We ran a mean-field microkinetic model on RPBE//rev-vdW-DF2 (worse than guessing on published processes) on Mo growth on Mo(110) by thermal ALD, half-cycle A: Mo(CO)6, half-cycle B: CH3CH2OH (doses: 10 Pa for 2 s then 100 Pa for 10 s, with 5 s purges) (remark: this model missed its lab check; the model has no sink for the precursor's carbon, so any that stays limits growth; saturation is unsure, as dense layers rebuild the surface; unlimited, CVD-like growth from an endless supply of gas, with solid C favoured) and found that its net growth per cycle (GPC) of Mo at 100 °C is 280 atoms/nm² and its net growth per cycle (GPC) of Mo at 200 °C is 8800 atoms/nm².